Calculated properties

1. ordered Ba0.25Sr2.75Fe2O6 (C2/m), oxygen self-interstitial: r2SCAN+U (remark: may include the filling of a band) binding energy of an extra oxygen atom to the host lattice 0.45 eV